{"compound": "HCO adsorbed on Ru(0001) precovered with 1.9 (EtCp) per nm²", "system": "1.59 nm² cell", "method": "r²SCAN+rVV10//rev-vdW-DF2", "remark": "the same calculation in rev-vdW-DF2 missed its lab check on clean surfaces; an adsorbed state may be short-lived", "formation energy (gas-phase references: CH4, H2O, H2) [eV]": 1.36}
{"compound": "Σ27 (115)[1-10] symmetric tilt grain boundary in bcc W", "method": "r2SCAN", "radius of the largest interstitial hole, to the nearest nucleus [Å]": 2.30}
{"compound": "dissociative attachment process e + MgF2 → F⁻ + MgF in the gas phase", "method": "CCSD(T)//ωB97X-D3(BJ)", "remark": "not checked against measurements", "thermodynamic energy threshold E_thr at 0 K [eV]": 2.70}
{"compound": "beta-Si3N4", "space_group": "P63/m", "system": "C on Si's site next to interstitial H, charge -1, atom: N with 2 Si at 1.62 Å, 1.8 Å from the defect", "method": "PBEsol ΔSCF on r²SCAN geometries", "remark": "such values missed their lab check", "N 1s binding energy shift with respect to the corresponding site in the pristine bulk [eV]": -2.98, "ΔEB(N 1s) relative to the perfect-crystal N site average [eV]": -3.27}
{"compound": "alpha-quartz SiO2", "system": "Se-on-O substitution, μ_tot(q = +2) = 2 μB, μ_tot(q = +1) = 1 μB, q = +1 in a metastable atomic configuration", "method": "HSE06", "remark": "the spin is unsure", "total mass-weighted distortion ΔQ (+2/+1) [amu^½ Å]": 3.20, "maximum displacement of any atom between the q = +2 and q = +1 geometries [Å]": 0.29}
{"compound": "InAs (F-43m) at 6.25% Mg occupancy of the In site (1.1×10²¹ Mg atoms per cm³)", "system": "neutral dopant repeated periodically, cell clamped at the dopant-free r2SCAN+rVV10 lattice, SO coupling ignored", "method": "HSE06 on r²SCAN geometries", "remark": "not checked against measurements", "number of free holes per dopant atom": 1, "computed forbidden energy gap of the dopant-free host [eV]": 0.377}
{"compound": "interstitial O2 in a-InGaZnO with In:Ga:Zn = 4:1:1", "system": "charge 0, as a triplet O2 molecule, with O bonded to no metal, and O bonded to In at 2.59 Å", "method": "r2SCAN", "remark": "a learned potential made the glass", "internuclear separation of the bonded O–O pair [Å]": 1.218, "highest harmonic LVM wavenumber of the defect in a rigid host [cm^-1]": 1473, "avg. Bader charge per atom of that O [e]": -0.08}
{"compound": "aqueous cleavage of the Si-O bond of Si(CH3)(OCH3)(CH2OC(O)(C(CH3)(=CH2)))-OCH3 by OH⁻", "system": "1 M etchant, 3 more waters treated explicitly, associative channel", "method": "PBE0-D3(BJ)/SMD//B3LYP-D4", "remark": "this method missed its lab check", "free energy of activation ΔG_act (25 °C, max. rise from reactants or any prior minimum) [kJ/mol]": 62.4, "base-10 logarithm of the per-bond Eyring rate in s⁻¹ at 25 °C and an etchant concentration of 1 mol L⁻¹": 1.9}
{"compound": "monoclinic ZrO2", "space_group": "P21/c", "system": "complex formed by a Zr vacancy defect and a Sn-on-Zr substitution, minimum-energy geometry along the jump path", "method": "r2SCAN", "remark": "a rival form or path lies close; an unsure charge correction; not checked against measurements", "relaxation volume ΔV_rel of the -4 charge state, Fermi energy at the valence band edge [Å3]": 9.7, "relaxation volume for q = -4, EF at the CBM [Å3]": 9.3}
{"compound": "amorphous InGaZnO4 (cooled at 270 K/ps)", "system": "O atom (bonded to 3 In and 1 Zn; 3.06 Å from the defect) at an O vacancy holding one H (charge -1; as H on metal; the missing O was bonded to 1 In, 1 Ga and 2 Zn; nearest metals Ga at 1.9 Å, Zn at 2.1 Å, In at 2.3 Å, Ga at 2.4 Å and Zn at 2.5 Å)", "method": "LAK on r²SCAN geometries", "remark": "such values missed their lab check; a learned potential made the glass; metals trap two of the electrons, and in HSE06 such forms are almost never as stable as charge +1", "C_Q (e²qQ/h) of ¹⁷O [MHz]": 2.83}
{"compound": "amorphous In-Ga-Zn-O (In:Ga:Zn = 2:1:2)", "system": "O atom (bonded to 3 In; 3.40 Å from the defect) at an O vacancy holding one H (charge +1; as H on metal; the missing O was bonded to 3 In and 1 Ga; nearest metals Ga at 1.9 Å, In at 2.2 Å, In at 2.4 Å, In at 2.5 Å and Ga at 3.4 Å)", "method": "LAK on r²SCAN geometries", "remark": "such values missed their lab check; a learned potential made the glass", "C_Q (e²qQ/h) of ¹⁷O [MHz]": 5.11}
{"compound": "reaction [Ir(H2O)6]³⁺ ⇌ [Ir(OH)(H2O)5]²⁺ + H⁺ in aqueous solution", "method": "PBE0-D3(BJ)/SMD//B3LYP-D4 with 12 explicit outer waters", "remark": "the same calculation in ωB97M-V/SMD missed its lab check; the method's mean absolute error on like measurements is 2.2 log units", "−log₁₀ Ka (T = 25 °C)": 1.6}
{"compound": "gallium nitride (GaN)", "space_group": "P63mc", "system": "Sb substituting for N at an extrinsic stacking fault (ESF) on (0001), net charge 0 e", "method": "PBEsol on r²SCAN geometries", "remark": "not checked against measurements", "ΔE_seg (site adjacent to the fault plane, nearest position, negative = segregation favored) [eV]": -0.080, "segregation energy at the lowest-energy site near the fault (negative = bound) [eV]": -0.109}
{"compound": "elementary step Si3H8* + * → SiH3SiH2* + SiH3* on Si-terminated TaSi2(10-12)", "method": "optB88-vdW//rev-vdW-DF2", "remark": "not checked against measurements", "energy of reaction with all species adsorbed separately [eV]": -1.01}
{"compound": "an O vacancy with 2 Al in place of 2 Hf beside it near the interface of amorphous HfO2 on amorphous In2O3", "system": "5.4 Å into the amorphous HfO2 from interface 1", "method": "HSE06", "remark": "one site in one model; a nearby site is lower; a lower state of another sort isn't counted; a lower structure may be missing; includes a wider rearrangement of the stack; a hybrid's energy for a metal is a doubtful reference; not checked against measurements", "passivation reaction energy (negative if exothermic) exchanging atoms with fcc Al and hcp Hf (Fermi level at mid-gap of amorphous In2O3) [eV]": 5.82}
{"compound": "Ga2O3", "space_group": "C2/m", "system": "β-gallia-type structure, axes b < c < a, β = 104°, in biaxial tension in (010), equal strains in the plane, free along its normal", "method": "r2SCAN", "remark": "past the first instability in r2SCAN", "minimum phonon frequency over q-points commensurate with a small supercell at a biaxial strain of 8% (excluding acoustic modes at Γ, imaginary given as negative) [THz]": 1.88}
{"compound": "process e⁻ + Te(SiH3)2 → Te(SiH3) + SiH3⁻ (dissociative attachment, gas phase)", "method": "r²SCAN-D4//ωB97X-D3(BJ)", "remark": "not checked against measurements", "thermodynamic energy threshold E_thr at 0 K [eV]": 1.28}
{"compound": "RuAl", "space_group": "Pm-3m", "system": "step along [001] on the (110) surface, unreconstructed, one layer high", "method": "LDA on rescaled PBEsol geometries", "remark": "not checked against measurements; fitted to a few narrow terraces", "step-step repulsion strength A (energy per length A/w² at step spacing w) [meV Å]": 826}
{"compound": "θ-CuAl2", "space_group": "I4/mcm", "method": "r²SCAN + Boltzmann transport", "remark": "this method missed its lab check", "ρph along the a axis at 295 K [uOhm cm]": 5.51, "ρph along the c axis at 295 K [uOhm cm]": 5.27, "direction-averaged phonon-limited resistivity at 295 K [uOhm cm]": 5.43}
{"compound": "the reaction TiCl4* + AlH3* → AlH3Cl* + TiCl3* on Al-terminated Al3Ti(110)", "method": "rev-vdW-DF2", "remark": "this method missed its lab check", "transition-state energy relative to the separately adsorbed reactants [eV]": 0.63}
{"compound": "gaseous MoCl4(PMe3)2", "system": "name: tetrachlorobis(trimethylphosphine)molybdenum", "method": "r²SCAN-D4//ωB97X-D3(BJ)", "remark": "the singlet is spin-contaminated, so the true gap is probably about twice this", "electronic energy of the singlet state with respect to the triplet state [eV]": 0.48}
{"compound": "polar orthorhombic (Pca21) Hf0.5Zr0.5O2 with La on 6.25% of the cation sites and compensating vacancies on 1.56% of the O sites", "system": "uniform switching with polar-spacer interchange, (111) film, ε_biax = -1%, one quasirandom Hf15Zr15La2O63 cell", "method": "PBEsol", "remark": "not checked against measurements", "energy barrier to polarisation reversal, ΔEb [meV per formula unit]": 49.0, "relative energy of the reversed state (initial state = 0, dopants not redistributed) [meV per formula unit]": 29.5, "c-axis spontaneous polarization, half the polarization change on switching [μC/cm2]": 49.0}
{"compound": "Cu(111) (clean surface)", "system": "F atom (bonded to Al) of intact adsorbed AlF3, at a coverage of 1.14/nm²", "method": "PBEsol ΔSCF on r²SCAN+rVV10 geometries", "remark": "not checked against measurements", "BE(F 1s) + Φ(adsorbate-free surface) − BE(F 1s, F bonded to Al in AlF3 gas) [eV]": -4.04}
{"compound": "Zn-Ti co-doped wurtzite Al0.67Sc0.33N with 4.17% Zn and 4.17% Ti on the cation sites", "system": "unstressed, disorder represented by a single Al28Sc16Ti2Zn2N48 quasirandom cell", "method": "r2SCAN", "ε⊥^S (static, E ⊥ c)": 9.92, "static dielectric constant along c at fixed strain": 14.02}
{"compound": "bilayer of α-In2Se3-type Ga2Se3 (fourfold side down) in AbBcA BcCaB stacking", "system": "stacking sequence read from the bottom up, capital letters denote anions", "method": "LDA", "remark": "not checked against measurements; rough, as the gap is nearly or fully closed", "vdW gap d_vdW (atomic plane to atomic plane) [Å]": 2.985, "change in electrostatic potential from the bottom vacuum to the top vacuum [mV]": -2157.4, "interlayer C-mode frequency (rigid-layer approximation) [cm^-1]": 14.8, "out-of-plane rigid-layer mode frequency [cm^-1]": 22.6}
{"compound": "diamond cubic Si", "space_group": "Fd-3m", "system": "interstitial Os, charge +1, spin 1/2, about D2d symmetry, nucleus: Si with 4 Si at 2.33 to 2.39 Å and 1 Os at 2.46 Å, 2.46 Å from the atom with the most spin, mean of 4 alike", "method": "DD-PBE0 on HSE06 geometries", "remark": "sensitive to the k-mesh", "net spin within the atom's Voronoi cell [electrons]": 0.071}
{"compound": "intermetallic YNiAl2", "space_group": "Cmcm", "system": "at the r2SCAN equilibrium geometry, lattice constants ordered a < c < b", "method": "PBEsol", "resistivity–mean free path product for transport along a, constant-λ approximation [×10⁻¹⁶ Ω m²]": 12.2, "(ρ₀λ)_b, constant mean free path [×10⁻¹⁶ Ω m²]": 19.3, "c-axis ρ₀λ figure of merit in the constant-mean-free-path approximation [×10⁻¹⁶ Ω m²]": 26.1, "ρλ (constant λ, from direction-averaged σ) [×10⁻¹⁶ Ω m²]": 17.4}
{"compound": "single gas-phase pair of neutral C and Fe atoms", "system": "lowest-energy electronic solution found, vs. two non-interacting atoms", "method": "scalar-relativistic r²SCAN", "remark": "not checked against measurements", "pair interaction energy at an interatomic distance of 1.4 Å [eV]": -3.748}
{"compound": "bare C54-TiSi2(001)", "system": "MoO2Cl2 adsorbed on a full inhibitor layer of 3-hexyne (bound by hexyne → C6H9* + H*; 2.6 per nm²), 1.57 nm² cell", "method": "transition-state theory on r²SCAN+rVV10", "remark": "not checked against measurements; the slab has a lower form; with estimated vibrations", "Arrhenius activation energy for molecular desorption (400 °C) [eV]": 3.12, "log10 of the prefactor of molecular desorption in s⁻¹ at 400 °C": 19.2, "log10 of the first-order rate constant for molecular desorption in s⁻¹ at 250 °C": -10.8, "log10 of the first-order rate constant for molecular desorption in s⁻¹ at 400 °C": -4.1, "log10 of the first-order rate constant for molecular desorption in s⁻¹ at 550 °C": 0.1}
{"compound": "F on O's site in amorphous In-Ga-Zn oxide (In:Ga:Zn = 2:3:1)", "system": "mean over sites", "method": "r2SCAN", "remark": "a learned potential made the glass; not checked against measurements; some of its traps are shallow in r2SCAN, and may ionise in a larger cell", "charge-state transition level (1−/1+) under the CBM [eV]": -0.82}
{"compound": "Ta(CH3)2(NH3)Cl2* → Ta(CH3)(NH3)Cl2* + CH3* on the N-terminated ε-TaN(10-11) surface", "method": "r²SCAN+rVV10//rev-vdW-DF2", "remark": "this method puts whole depositions too far uphill", "energy of reaction with all species adsorbed separately [eV]": -0.72}
{"compound": "amorphous In-Ga-Zn-O (In:Ga:Zn = 3:1:2)", "system": "O atom (bonded to 2 In, 1 Ga and 1 Zn; 2.68 Å from the defect) at interstitial H (charge -1; as H on metal; nearest metals Zn at 1.8 Å, In at 1.9 Å, Zn at 2.5 Å, In at 2.7 Å and Ga at 3.3 Å)", "method": "r2SCAN", "remark": "not checked against measurements; a learned potential made the glass; usually not the lowest form at this charge; includes a lasting rearrangement of the glass; without the cell's charged background, about 0.2 eV higher per unit of positive charge; with the core hole its sign may differ", "O 1s binding energy shift in the initial-state approximation, relative to the O mean in the pristine film [eV]": -0.39, "defect-induced initial-state shift in the O 1s binding energy of the same atom [eV]": -0.11}